Relaxed structures from a DFT study of interstitial N at the Si core of the basal 90° Shockley partial in SiC (P63mc)

They can include metastable forms and reference structures, such as a clean host or a free molecule. Learned potentials proposed many of the starting structures, and made any amorphous part.

The defect in the dipole's cell (C448NSi448, charge +1), relaxed in r2SCAN:
897
Lattice="19.5527 -20.1928 -1.5565 17.7566 20.1928 1.5522 0 0 12.3107" pbc="T T T"
Si 8.981 -2.387 -0.184
C 8.896 -5.507 -0.063
C 17.58 -17.973 -0.008
Si 19.373 -17.344 -0.004
C 19.45 -15.452 -0.008
Si 15.93 -14.81 -0.007
Si 21.241 -14.823 -0.009
C 15.963 -12.921 -0.008
C 21.28 -12.92 -0.012
Si 14.199 -12.292 -0.012
Si 19.508 -12.292 -0.011
Si 24.853 -12.302 -0.019
C 14.201 -10.418 -0.013
C 19.519 -10.399 -0.011
C 24.868 -10.386 -0.015
Si 12.427 -9.801 -0.015
Si 17.739 -9.775 -0.012
Si 23.086 -9.749 -0.012
Si 28.437 -9.75 -0.016
C 12.412 -7.927 -0.019
C 17.72 -7.881 -0.011
C 23.082 -7.834 -0.01
C 28.454 -7.812 -0.011
Si 8.888 -7.355 -0.035
Si 14.171 -7.292 -0.012
Si 19.488 -7.244 -0.009
Si 24.864 -7.181 -0.01
Si 30.254 -7.203 -0.015
C 14.132 -5.414 -0.009
C 19.435 -5.352 -0.008
C 24.838 -5.261 -0.008
C 30.299 -5.283 -0.015
Si 10.65 -4.891 -0.019
Si 5.42 -4.811 -0.02
Si 15.874 -4.754 -0.006
Si 21.197 -4.704 -0.009
Si 32.143 -4.718 0.003
Si 26.626 -4.572 0.012
C 10.659 -3.059 -0.009
C 5.505 -2.926 -0.017
C 15.773 -2.862 0.001
C 21.075 -2.806 -0.01
C 32.324 -2.832 0.032
Si 13.988 -2.258 0.003
Si 3.807 -2.237 0.013
Si 19.253 -2.197 -0.005
Si 24.602 -2.095 0.018
C 13.781 -0.37 0.028
C 19.039 -0.312 -0.001
C 30.794 -0.295 0.033
C 36.032 -0.31 0.004
C 26.528 -2.617 0.071
Si 30.592 -2.177 0.066
C 4.066 -0.344 0.075
Si 5.941 0.246 0.125
Si 11.988 0.228 0.071
Si 27.13 0.584 0.357
Si 9.408 0.205 1.202
C 8.082 -3.028 1.364
Si 25.046 0.555 1.409
C 8.965 2.097 1.414
C 20.235 -17.98 1.538
C 22.118 -15.463 1.531
C 16.8 -15.443 1.531
Si 18.58 -14.813 1.53
Si 23.919 -14.846 1.523
C 13.32 -12.898 1.529
C 18.619 -12.918 1.529
C 23.953 -12.932 1.522
Si 16.852 -12.291 1.528
Si 22.177 -12.292 1.526
C 11.547 -10.422 1.525
C 16.857 -10.408 1.527
C 22.191 -10.39 1.527
C 27.542 -10.397 1.521
Si 9.773 -9.81 1.522
Si 15.081 -9.788 1.527
Si 20.407 -9.763 1.528
Si 25.763 -9.744 1.525
C 9.767 -7.947 1.511
C 15.062 -7.904 1.526
C 20.393 -7.862 1.529
C 25.768 -7.816 1.528
Si 11.532 -7.331 1.526
Si 16.823 -7.264 1.529
Si 22.168 -7.222 1.529
Si 27.554 -7.17 1.529
C 6.266 -5.456 1.516
C 11.513 -5.47 1.529
C 16.772 -5.378 1.532
C 22.12 -5.324 1.53
C 27.565 -5.238 1.533
Si 8.038 -4.877 1.458
Si 13.244 -4.793 1.53
Si 18.524 -4.729 1.532
Si 23.892 -4.666 1.531
Si 29.406 -4.657 1.534
C 2.911 -2.871 1.545
C 13.17 -2.902 1.541
C 18.407 -2.835 1.535
C 23.759 -2.768 1.54
C 29.489 -2.764 1.527
Si 6.385 -2.357 1.527
Si 11.399 -2.314 1.526
Si 16.604 -2.22 1.542
Si 21.92 -2.17 1.536
C 21.67 -0.287 1.534
C 33.419 -0.301 1.54
Si 19.871 0.332 1.542
Si 35.2 0.328 1.546
Si 29.959 0.371 1.543
C 19.704 2.224 1.543
C 24.878 2.403 1.547
Si 5.184 2.801 1.546
Si 10.748 2.759 1.516
Si 16.14 2.822 1.546
Si 21.44 2.876 1.542
Si 31.849 2.874 1.55
C 5.248 4.703 1.537
C 10.683 4.662 1.531
C 16.058 4.712 1.542
C 21.379 4.758 1.545
C 31.91 4.758 1.546
Si 7.055 5.314 1.509
Si 12.464 5.317 1.54
Si 17.826 5.357 1.542
Si 28.415 5.441 1.544
C 7.077 7.238 1.527
C 12.441 7.228 1.541
C 17.793 7.251 1.543
C 23.109 7.294 1.547
C 28.42 7.306 1.539
Si 10.653 7.858 1.538
Si 16.009 7.869 1.543
Si 21.333 7.895 1.544
Si 26.647 7.914 1.545
C 10.66 9.778 1.542
C 16.01 9.762 1.545
C 21.328 9.77 1.542
C 26.644 9.772 1.537
Si 14.234 10.397 1.545
Si 19.559 10.398 1.544
Si 24.868 10.385 1.539
C 19.579 12.287 1.546
C 24.871 12.25 1.535
Si 16.054 12.923 1.55
Si 21.354 12.9 1.543
C 21.402 14.781 1.545
Si 33.208 -2.195 1.563
Si 27.685 -2.071 1.566
C 11.156 -0.423 1.592
C 1.361 -0.317 1.558
C 16.383 -0.334 1.56
Si 3.165 0.304 1.572
Si 14.562 0.283 1.584
C 3.356 2.197 1.554
C 14.372 2.176 1.55
C 30.071 2.262 1.558
Si 26.627 3.01 1.604
C 26.645 4.856 1.572
Si 23.126 5.421 1.553
C 14.264 12.302 1.55
C 16.12 14.816 1.555
Si 17.916 15.446 1.554
C 18.04 17.342 1.561
Si 16.3 17.986 1.564
C 28.163 -0.221 1.686
C 6.754 -0.52 1.76
C 8.284 -0.527 2.474
Si 8.817 -2.358 2.907
Si 8.887 -7.342 3.045
C 8.885 -5.482 3.021
Si 10.624 -4.835 3.05
Si 24.683 -2.111 3.039
C 30.833 -0.261 3.042
C 24.392 -0.228 2.997
Si 22.531 0.369 3.048
Si 7.941 2.722 2.973
C 7.952 4.647 3.027
C 17.574 -17.971 3.073
Si 19.368 -17.343 3.074
C 19.448 -15.451 3.071
Si 15.943 -14.793 3.07
Si 21.239 -14.822 3.069
C 15.971 -12.909 3.069
C 21.28 -12.919 3.066
Si 14.203 -12.289 3.069
Si 19.508 -12.291 3.068
Si 24.854 -12.305 3.059
C 14.203 -10.417 3.068
C 19.518 -10.399 3.068
C 24.868 -10.39 3.063
Si 12.43 -9.805 3.065
Si 17.739 -9.774 3.068
Si 23.085 -9.752 3.066
Si 28.435 -9.752 3.063
C 12.418 -7.937 3.06
C 17.719 -7.881 3.068
C 23.08 -7.838 3.068
C 28.447 -7.817 3.07
Si 14.173 -7.293 3.064
Si 19.488 -7.245 3.069
Si 24.862 -7.19 3.067
Si 30.246 -7.207 3.077
C 14.134 -5.415 3.065
C 19.435 -5.354 3.071
C 24.837 -5.274 3.066
C 30.279 -5.29 3.087
Si 5.422 -4.817 3.066
Si 15.873 -4.753 3.071
Si 21.197 -4.707 3.07
Si 32.112 -4.708 3.079
Si 26.631 -4.608 3.067
C 5.512 -2.94 3.074
C 10.582 -2.94 3.056
C 15.768 -2.859 3.078
C 21.073 -2.813 3.073
C 32.214 -2.812 3.086
C 26.588 -2.672 3.056
Si 13.978 -2.252 3.086
Si 3.805 -2.247 3.083
Si 19.253 -2.2 3.076
Si 30.439 -2.124 3.082
C 13.694 -0.369 3.14
C 3.984 -0.348 3.114
C 19.035 -0.316 3.076
C 36.033 -0.308 3.094
Si 5.775 0.243 3.148
Si 0.527 0.32 3.104
Si 17.234 0.31 3.087
Si 32.584 0.346 3.069
C 6.07 2.135 3.069
C 11.656 2.119 3.087
C 17.056 2.203 3.082
C 32.706 2.241 3.083
C 22.331 2.254 3.08
C 27.508 2.377 3.136
Si 2.491 2.833 3.096
Si 13.444 2.782 3.09
Si 18.805 2.846 3.079
Si 24.041 2.944 3.097
Si 34.484 2.862 3.082
Si 29.266 2.987 3.09
C 13.37 4.681 3.081
C 18.728 4.732 3.08
C 24.013 4.812 3.098
C 29.289 4.836 3.081
Si 9.756 5.283 3.065
Si 15.148 5.335 3.082
Si 20.483 5.381 3.081
Si 31.062 5.422 3.083
Si 25.765 5.457 3.103
C 9.756 7.213 3.075
C 15.118 7.238 3.082
C 20.456 7.267 3.082
C 25.761 7.317 3.089
Si 7.978 7.87 3.07
Si 13.331 7.859 3.082
Si 18.677 7.88 3.081
Si 23.986 7.914 3.084
Si 29.306 7.908 3.081
C 13.334 9.766 3.085
C 18.673 9.765 3.082
C 23.983 9.775 3.079
Si 11.558 10.419 3.083
Si 16.901 10.396 3.084
Si 22.211 10.395 3.081
C 11.581 12.343 3.088
C 16.929 12.293 3.088
C 22.223 12.273 3.081
Si 13.385 12.937 3.092
Si 18.71 12.916 3.087
Si 23.996 12.87 3.074
C 13.446 14.831 3.102
C 18.772 14.805 3.091
Si 20.556 15.428 3.087
Si 15.258 15.455 3.098
C 15.398 17.35 3.113
Si 18.938 17.978 3.102
Si 11.817 0.218 3.188
Si 27.87 0.568 3.416
Si 8.345 0.215 4.295
C 8.068 -3.008 4.497
Si 29.97 0.527 4.482
C 8.795 2.084 4.504
C 20.231 -17.979 4.613
Si 22.039 -17.357 4.615
C 22.116 -15.462 4.607
C 16.796 -15.445 4.61
Si 18.579 -14.815 4.611
Si 23.918 -14.845 4.599
C 13.316 -12.906 4.608
C 18.618 -12.919 4.608
C 23.952 -12.932 4.598
Si 16.851 -12.291 4.609
Si 22.176 -12.293 4.604
C 11.547 -10.423 4.604
C 16.856 -10.408 4.609
C 22.191 -10.391 4.606
C 27.54 -10.4 4.6
Si 9.774 -9.812 4.598
Si 15.081 -9.787 4.607
Si 20.408 -9.763 4.607
Si 25.762 -9.746 4.603
C 9.768 -7.95 4.584
C 15.061 -7.903 4.605
C 20.394 -7.86 4.608
C 25.764 -7.819 4.607
Si 11.531 -7.329 4.59
Si 16.822 -7.265 4.608
Si 22.171 -7.22 4.607
Si 27.549 -7.172 4.611
C 6.267 -5.462 4.598
C 11.511 -5.465 4.583
C 16.771 -5.378 4.609
C 22.128 -5.319 4.608
C 27.542 -5.235 4.621
Si 8.03 -4.869 4.557
Si 13.251 -4.804 4.604
Si 18.523 -4.731 4.61
Si 23.906 -4.661 4.606
Si 29.352 -4.61 4.611
C 2.918 -2.866 4.625
C 13.184 -2.924 4.613
C 18.404 -2.837 4.612
C 23.814 -2.754 4.598
C 29.352 -2.634 4.61
Si 11.419 -2.367 4.626
Si 6.389 -2.298 4.611
Si 16.604 -2.221 4.617
Si 21.944 -2.17 4.602
Si 33.156 -2.186 4.617
C 16.395 -0.335 4.623
C 21.69 -0.289 4.583
C 33.377 -0.293 4.623
Si 14.586 0.285 4.64
Si 19.877 0.331 4.603
Si 35.177 0.331 4.628
Si 25.098 0.403 4.586
C 3.371 2.192 4.639
C 14.387 2.178 4.623
C 19.702 2.222 4.616
C 24.936 2.296 4.624
C 30.127 2.377 4.623
Si 10.679 2.686 4.599
Si 5.204 2.786 4.63
Si 16.147 2.825 4.62
Si 21.437 2.873 4.613
Si 31.885 2.923 4.622
C 10.65 4.622 4.611
C 5.255 4.693 4.617
C 16.062 4.714 4.619
C 21.377 4.757 4.618
C 26.647 4.839 4.641
C 31.932 4.793 4.622
Si 7.062 5.3 4.589
Si 12.447 5.296 4.617
Si 17.828 5.359 4.619
Si 23.121 5.43 4.621
Si 28.415 5.442 4.629
C 7.079 7.23 4.605
C 12.432 7.217 4.618
C 17.794 7.252 4.62
C 23.106 7.299 4.621
C 28.419 7.307 4.623
Si 10.651 7.858 4.615
Si 16.01 7.869 4.62
Si 21.331 7.897 4.62
Si 26.647 7.918 4.623
C 10.658 9.778 4.619
C 16.01 9.762 4.622
C 21.327 9.771 4.62
C 26.644 9.774 4.615
Si 14.234 10.398 4.624
Si 19.558 10.398 4.622
Si 24.869 10.389 4.616
C 14.265 12.302 4.629
C 19.58 12.286 4.624
C 24.872 12.256 4.612
Si 16.055 12.922 4.628
Si 21.354 12.9 4.621
C 16.121 14.815 4.634
C 21.402 14.779 4.623
Si 17.916 15.447 4.632
C 18.042 17.344 4.643
Si 16.299 17.988 4.646
Si 27.388 -2.067 4.662
C 6.602 -0.401 4.69
C 1.379 -0.317 4.651
Si 3.194 0.3 4.673
Si 26.645 2.985 4.654
C 11.025 -0.537 4.836
C 26.872 -0.229 4.772
C 9.486 -0.555 5.514
Si 8.982 -2.387 5.972
Si 15.928 -14.811 6.148
Si 21.24 -14.824 6.148
C 15.961 -12.922 6.146
C 21.28 -12.921 6.145
Si 14.197 -12.295 6.148
Si 19.507 -12.293 6.147
Si 24.852 -12.304 6.137
C 14.2 -10.42 6.146
C 19.519 -10.4 6.146
C 24.867 -10.39 6.142
Si 12.427 -9.802 6.143
Si 17.739 -9.776 6.147
Si 23.084 -9.752 6.144
Si 28.435 -9.754 6.141
C 12.412 -7.928 6.137
C 17.72 -7.881 6.147
C 23.079 -7.838 6.147
C 28.447 -7.819 6.148
Si 8.888 -7.355 6.121
Si 14.171 -7.292 6.144
Si 19.489 -7.245 6.147
Si 24.861 -7.191 6.147
Si 30.245 -7.207 6.14
C 8.896 -5.507 6.093
C 14.131 -5.414 6.147
C 19.436 -5.353 6.148
C 30.275 -5.289 6.137
Si 10.65 -4.891 6.137
Si 5.421 -4.811 6.136
Si 15.874 -4.755 6.149
Si 21.199 -4.705 6.145
Si 32.103 -4.7 6.146
C 10.659 -3.059 6.147
C 5.507 -2.926 6.139
C 21.077 -2.809 6.14
C 32.19 -2.794 6.145
Si 19.254 -2.199 6.147
Si 30.398 -2.119 6.13
C 19.04 -0.313 6.149
C 24.243 -0.246 6.11
C 30.648 -0.229 6.096
Si 22.476 0.363 6.131
Si 32.508 0.358 6.135
C 11.683 2.12 6.142
C 22.322 2.255 6.147
Si 7.952 2.727 6.092
Si 24.032 2.954 6.139
C 7.956 4.65 6.127
Si 9.756 5.286 6.145
Si 7.978 7.87 6.147
C 17.571 -17.974 6.151
Si 19.368 -17.346 6.153
C 19.448 -15.453 6.15
C 24.834 -5.275 6.152
Si 26.626 -4.614 6.183
C 15.771 -2.863 6.156
C 26.576 -2.678 6.244
Si 13.987 -2.258 6.159
Si 3.81 -2.237 6.169
Si 24.645 -2.11 6.168
C 13.78 -0.37 6.183
C 4.069 -0.344 6.231
C 36.025 -0.308 6.16
Si 11.988 0.228 6.226
Si 0.514 0.322 6.175
Si 17.226 0.31 6.164
C 6.101 2.144 6.186
C 17.053 2.203 6.161
C 32.691 2.242 6.162
C 27.486 2.365 6.21
Si 13.456 2.794 6.153
Si 18.805 2.844 6.156
Si 29.257 2.937 6.173
Si 34.478 2.858 6.164
C 13.375 4.688 6.156
C 18.728 4.731 6.157
C 24.009 4.817 6.15
C 29.28 4.805 6.17
Si 15.151 5.338 6.157
Si 20.484 5.38 6.157
Si 31.055 5.41 6.162
Si 25.762 5.461 6.165
C 9.757 7.215 6.153
C 15.12 7.239 6.158
C 20.456 7.267 6.158
C 25.76 7.319 6.162
Si 13.331 7.858 6.157
Si 18.677 7.88 6.159
Si 23.985 7.914 6.159
Si 29.306 7.908 6.162
C 13.335 9.762 6.159
C 18.674 9.765 6.161
C 23.983 9.776 6.156
Si 11.559 10.414 6.16
Si 16.902 10.395 6.162
Si 22.211 10.395 6.158
C 11.583 12.332 6.164
C 16.931 12.292 6.165
C 22.223 12.272 6.159
Si 13.382 12.94 6.166
Si 18.711 12.916 6.164
Si 23.997 12.867 6.153
C 13.438 14.84 6.171
C 18.774 14.805 6.167
Si 20.558 15.43 6.166
Si 15.249 15.458 6.17
C 15.363 17.357 6.175
Si 18.946 17.979 6.18
Si 5.942 0.246 6.281
Si 27.171 0.554 6.465
Si 9.408 0.205 7.357
C 8.082 -3.029 7.52
Si 8.038 -4.878 7.614
Si 25.035 0.573 7.587
C 8.965 2.097 7.569
C 20.233 -17.982 7.693
C 16.79 -15.452 7.688
C 22.117 -15.464 7.687
Si 18.574 -14.818 7.688
Si 23.919 -14.847 7.679
C 13.312 -12.92 7.687
C 18.615 -12.922 7.685
C 23.952 -12.933 7.679
Si 16.845 -12.301 7.687
Si 22.176 -12.293 7.683
C 11.547 -10.426 7.682
C 16.855 -10.414 7.686
C 22.191 -10.391 7.684
C 27.542 -10.398 7.68
Si 9.773 -9.813 7.678
Si 15.081 -9.791 7.684
Si 20.407 -9.764 7.685
Si 25.763 -9.745 7.681
C 9.768 -7.949 7.667
C 15.062 -7.906 7.682
C 20.393 -7.862 7.686
C 25.767 -7.818 7.686
Si 11.532 -7.332 7.681
Si 16.823 -7.265 7.685
Si 22.168 -7.222 7.686
Si 27.554 -7.175 7.693
C 6.266 -5.456 7.672
C 11.513 -5.471 7.685
C 16.772 -5.378 7.687
C 22.119 -5.324 7.687
C 27.563 -5.244 7.708
Si 13.244 -4.793 7.685
Si 18.524 -4.73 7.687
Si 23.891 -4.667 7.688
Si 29.403 -4.662 7.692
C 2.911 -2.871 7.698
C 13.17 -2.902 7.697
C 18.407 -2.835 7.688
C 23.758 -2.768 7.681
C 29.481 -2.765 7.708
Si 6.385 -2.357 7.683
Si 11.399 -2.314 7.682
Si 16.604 -2.22 7.696
Si 21.918 -2.17 7.682
Si 33.191 -2.192 7.666
C 11.156 -0.423 7.748
C 1.36 -0.318 7.711
C 16.382 -0.334 7.713
C 21.667 -0.286 7.676
C 33.365 -0.295 7.671
Si 3.165 0.304 7.726
Si 14.561 0.283 7.738
Si 19.868 0.332 7.689
Si 35.173 0.329 7.69
Si 29.938 0.379 7.698
C 3.356 2.196 7.71
C 14.372 2.176 7.705
C 19.703 2.224 7.693
C 30.065 2.259 7.712
C 24.871 2.417 7.695
Si 5.184 2.8 7.702
Si 10.748 2.758 7.671
Si 16.14 2.822 7.7
Si 21.438 2.878 7.687
Si 31.846 2.874 7.703
Si 26.61 3.04 7.706
C 5.247 4.702 7.693
C 10.683 4.662 7.687
C 16.058 4.712 7.697
C 21.379 4.759 7.695
C 31.906 4.756 7.702
C 26.641 4.869 7.714
Si 7.055 5.313 7.665
Si 12.464 5.316 7.695
Si 17.826 5.357 7.696
Si 23.125 5.424 7.696
Si 28.416 5.438 7.707
C 7.077 7.237 7.683
C 12.441 7.227 7.697
C 17.794 7.251 7.698
C 23.109 7.295 7.697
C 28.421 7.303 7.703
Si 10.653 7.857 7.694
Si 16.009 7.868 7.698
Si 21.333 7.895 7.697
Si 26.647 7.914 7.702
C 10.659 9.777 7.698
C 16.009 9.761 7.7
C 21.329 9.77 7.697
C 26.645 9.772 7.693
Si 14.234 10.396 7.699
Si 19.559 10.398 7.699
Si 24.868 10.385 7.694
C 14.264 12.301 7.701
C 19.58 12.286 7.702
C 24.871 12.25 7.691
Si 16.054 12.922 7.702
Si 21.355 12.9 7.699
C 16.12 14.816 7.704
C 21.403 14.781 7.7
Si 17.915 15.446 7.705
C 18.038 17.343 7.709
Si 16.296 17.988 7.706
Si 27.675 -2.104 7.767
C 28.164 -0.241 7.818
C 6.754 -0.521 7.916
C 8.284 -0.527 8.63
Si 8.817 -2.358 9.063
Si 7.941 2.722 9.129
C 17.572 -17.976 9.227
Si 19.367 -17.346 9.229
C 19.446 -15.454 9.226
Si 15.918 -14.828 9.227
Si 21.238 -14.823 9.224
C 15.956 -12.934 9.225
C 21.278 -12.92 9.222
Si 14.196 -12.301 9.225
Si 19.506 -12.293 9.223
Si 24.855 -12.304 9.215
C 14.201 -10.425 9.222
C 19.518 -10.4 9.223
C 24.869 -10.388 9.221
Si 12.43 -9.807 9.22
Si 17.738 -9.777 9.223
Si 23.086 -9.75 9.222
Si 28.437 -9.75 9.221
C 12.419 -7.938 9.215
C 17.719 -7.883 9.224
C 23.081 -7.836 9.224
C 28.453 -7.813 9.23
Si 8.887 -7.343 9.201
Si 14.173 -7.293 9.219
Si 19.488 -7.245 9.224
Si 24.864 -7.185 9.224
Si 30.254 -7.204 9.232
C 8.885 -5.483 9.176
C 14.135 -5.415 9.22
C 19.433 -5.354 9.226
C 24.838 -5.268 9.227
C 30.298 -5.285 9.239
Si 5.421 -4.817 9.221
Si 10.624 -4.836 9.205
Si 15.873 -4.753 9.226
Si 21.195 -4.705 9.225
Si 32.141 -4.719 9.224
Si 26.625 -4.585 9.239
C 5.511 -2.94 9.23
C 10.582 -2.941 9.212
C 15.769 -2.858 9.233
C 21.07 -2.81 9.223
C 32.322 -2.834 9.203
C 26.533 -2.634 9.228
Si 13.978 -2.252 9.241
Si 3.802 -2.247 9.238
Si 19.251 -2.198 9.228
Si 30.594 -2.178 9.164
Si 24.634 -2.1 9.19
C 19.031 -0.314 9.226
C 30.799 -0.298 9.193
C 36.021 -0.309 9.235
C 24.333 -0.209 9.164
Si 17.232 0.311 9.24
Si 32.565 0.34 9.227
Si 22.492 0.378 9.198
C 6.07 2.135 9.225
C 11.656 2.119 9.242
C 17.055 2.204 9.236
C 32.685 2.223 9.24
C 22.318 2.262 9.229
Si 13.445 2.782 9.245
Si 18.805 2.847 9.232
Si 29.241 2.909 9.249
Si 34.472 2.854 9.242
Si 24.018 2.973 9.241
C 7.952 4.647 9.183
C 13.371 4.681 9.236
C 18.729 4.733 9.234
C 24.004 4.829 9.245
C 29.274 4.779 9.249
Si 9.756 5.282 9.221
Si 15.149 5.335 9.237
Si 20.484 5.382 9.234
Si 31.045 5.391 9.243
C 9.756 7.213 9.231
C 15.119 7.238 9.237
C 20.457 7.268 9.236
C 25.76 7.317 9.243
Si 7.978 7.87 9.226
Si 13.331 7.859 9.237
Si 18.677 7.88 9.236
Si 23.984 7.913 9.238
Si 29.304 7.903 9.24
C 13.334 9.765 9.239
C 18.673 9.765 9.238
C 23.983 9.774 9.234
Si 11.557 10.419 9.237
Si 16.901 10.396 9.238
Si 22.211 10.395 9.236
C 11.58 12.343 9.24
C 16.929 12.293 9.241
C 22.223 12.272 9.237
Si 13.384 12.939 9.237
Si 18.71 12.917 9.24
Si 23.997 12.869 9.23
C 13.442 14.835 9.234
C 18.771 14.806 9.243
Si 20.556 15.428 9.241
Si 15.254 15.458 9.24
C 15.387 17.356 9.233
C 13.695 -0.369 9.295
C 3.984 -0.348 9.269
Si 5.775 0.243 9.304
Si 11.817 0.218 9.343
Si 0.521 0.319 9.253
Si 27.401 0.594 9.273
C 27.445 2.391 9.254
Si 2.49 2.832 9.251
Si 25.759 5.46 9.255
Si 18.938 17.978 9.251
Si 8.345 0.215 10.45
C 9.769 -7.951 10.739
Si 11.531 -7.33 10.745
C 11.512 -5.465 10.738
Si 8.029 -4.869 10.712
C 8.067 -3.008 10.652
C 21.664 -0.282 10.738
C 8.795 2.084 10.66
Si 7.062 5.3 10.744
C 20.233 -17.98 10.767
Si 22.04 -17.358 10.769
C 16.792 -15.452 10.765
C 22.117 -15.462 10.761
Si 18.576 -14.818 10.764
Si 23.918 -14.845 10.754
C 13.313 -12.92 10.763
C 18.615 -12.922 10.762
C 23.952 -12.932 10.753
Si 16.846 -12.3 10.762
Si 22.176 -12.292 10.759
C 11.548 -10.426 10.758
C 16.855 -10.414 10.761
C 22.191 -10.389 10.761
C 27.542 -10.398 10.755
Si 9.774 -9.813 10.753
Si 15.081 -9.789 10.76
Si 20.408 -9.762 10.761
Si 25.766 -9.74 10.759
C 15.061 -7.904 10.759
C 20.394 -7.86 10.763
C 25.773 -7.806 10.763
Si 16.822 -7.264 10.762
Si 22.171 -7.218 10.762
Si 27.561 -7.152 10.767
C 6.266 -5.463 10.754
C 16.771 -5.378 10.764
C 22.124 -5.318 10.763
C 27.565 -5.187 10.777
Si 13.251 -4.804 10.759
Si 18.523 -4.729 10.765
Si 23.898 -4.656 10.761
Si 29.4 -4.584 10.768
C 2.913 -2.866 10.779
C 13.185 -2.924 10.769
C 18.406 -2.835 10.768
C 23.789 -2.747 10.753
C 29.753 -2.629 10.771
Si 11.419 -2.367 10.782
Si 6.388 -2.298 10.766
Si 16.605 -2.22 10.772
Si 21.926 -2.164 10.758
Si 33.205 -2.198 10.773
Si 27.153 -1.829 10.813
N 28.817 -1.455 10.794
C 6.601 -0.401 10.845
C 1.375 -0.318 10.801
C 16.396 -0.333 10.779
C 33.387 -0.301 10.773
Si 29.955 0.14 10.776
Si 3.192 0.299 10.826
Si 14.587 0.285 10.796
Si 19.863 0.333 10.759
Si 35.183 0.325 10.778
Si 24.976 0.493 10.756
C 29.999 2.146 10.785
C 3.371 2.191 10.793
C 14.388 2.179 10.779
C 19.697 2.225 10.771
C 24.882 2.354 10.78
Si 10.679 2.686 10.755
Si 5.204 2.786 10.785
Si 16.148 2.825 10.776
Si 31.819 2.821 10.782
Si 21.431 2.879 10.771
Si 26.613 2.989 10.828
C 10.651 4.622 10.766
C 5.255 4.692 10.772
C 16.063 4.714 10.775
C 31.889 4.723 10.78
C 21.376 4.76 10.774
C 26.638 4.837 10.795
Si 12.447 5.297 10.772
Si 17.829 5.359 10.774
Si 23.118 5.435 10.78
Si 28.411 5.423 10.788
C 7.079 7.23 10.761
C 12.433 7.217 10.774
C 17.795 7.252 10.775
C 23.105 7.302 10.778
C 28.418 7.293 10.778
Si 10.651 7.858 10.771
Si 16.011 7.869 10.775
Si 21.33 7.898 10.776
Si 26.646 7.912 10.78
C 10.66 9.778 10.775
C 16.01 9.763 10.777
C 21.327 9.772 10.775
C 26.644 9.77 10.771
Si 14.235 10.399 10.776
Si 19.557 10.399 10.777
Si 24.869 10.386 10.772
C 14.264 12.304 10.778
C 19.578 12.287 10.779
C 24.872 12.254 10.768
Si 16.054 12.924 10.779
Si 21.354 12.899 10.777
C 16.119 14.818 10.781
C 21.401 14.779 10.778
Si 17.915 15.448 10.783
C 18.037 17.345 10.789
Si 16.294 17.987 10.785
C 26.746 -0.036 10.86
C 11.026 -0.537 10.991
C 9.486 -0.555 11.669
Si 7.952 2.726 12.247
C 24.198 -0.234 12.266
Si 0.517 0.32 12.329
Si 17.225 0.311 12.322
Si 32.573 0.341 12.324
Si 22.447 0.368 12.291
C 6.101 2.144 12.341
C 11.683 2.121 12.298
C 17.053 2.203 12.318
C 32.688 2.224 12.32
C 22.312 2.26 12.309
Si 13.457 2.794 12.309
Si 18.805 2.845 12.314
Si 29.227 2.892 12.333
Si 34.475 2.854 12.318
Si 24.017 2.971 12.317
C 7.956 4.65 12.282
C 13.376 4.688 12.311
C 18.728 4.731 12.314
C 24.003 4.827 12.317
C 29.278 4.774 12.317
Si 9.756 5.286 12.3
Si 15.152 5.338 12.312
Si 20.484 5.381 12.315
Si 31.044 5.39 12.318
Si 25.762 5.452 12.334
C 9.757 7.216 12.308
C 15.121 7.239 12.314
C 20.457 7.267 12.315
C 25.761 7.313 12.32
Si 7.978 7.871 12.303
Si 13.332 7.859 12.312
Si 18.677 7.88 12.315
Si 23.985 7.911 12.317
Si 29.305 7.904 12.313
C 13.337 9.764 12.314
C 18.673 9.766 12.316
C 23.983 9.774 12.312
Si 11.56 10.415 12.315
Si 16.901 10.397 12.317
Si 22.211 10.394 12.314
C 11.588 12.333 12.319
C 16.928 12.294 12.319
C 22.223 12.271 12.314
Si 13.388 12.936 12.32
Si 18.709 12.917 12.318
Si 23.997 12.866 12.308
C 13.453 14.832 12.324
C 18.771 14.807 12.322
Si 20.556 15.43 12.32
Si 15.261 15.455 12.324
C 15.396 17.352 12.329
Si 18.939 17.978 12.334
C 27.459 2.381 12.382
